Calculated properties

* LiOH, neutral H vacancy in a sheet, 24-atom cell: DFT-PBE (remark: doubtful) EA 4.47 eV
* trigonal WSeTe in P3̄m1, No. 164, 2D slab, 3 layers: PBE+D3(BJ) (remark: doubtful) EA 3.75 eV
* rhombohedral ordered Mg₀.₅Zn₀.₅O(112̄0) slab in R3m, No. 160, 4.9 Å film: DFT-PBEsol EA 3.06 eV
* monoclinic CdHg₄ZnSe₆(0 1 0) slab in Cm, No. 8, 19.2 Å film: PBE+D3(BJ) EA 4.92 eV
* rhombohedral LiInAsCl(112̄0) slab in R3m, No. 160, 8.4 Å film: DFT-PBEsol EA 3.63 eV
* thortveitite-type In₂Ge₂O₇(1 1 0) slab, 15.7 Å film: HSE06@PBE EA 5.36 eV
* Ga2SeS, sheet: DFT-HSE06 EA 3.35 eV
* tetragonal TiNbO₄(1 0 0) slab in P4̄2₁m, No. 113, 9.5 Å film: DFT-PBE EA 4.64 eV
* trigonal Al₃As₂Sb(112̄0) slab in P3m1, No. 156, 4.1 Å film: DFT-PBE EA 3.52 eV
* rhombohedral AgGaNBr(112̄0) slab in R3m, No. 160, 10.0 Å film: DFT-r2SCAN EA 5.55 eV
* tetragonal ordered Hf₀.₅Ti₀.₅O₂(1 1 0) slab in I4₁/amd, No. 141, 9.5 Å film: DFT (LDA) EA 4.55 eV
* monoclinic PbGeAs₂ in Cm, No. 8, 2D slab, 2 layers: DFT-r2SCAN EA 4.56 eV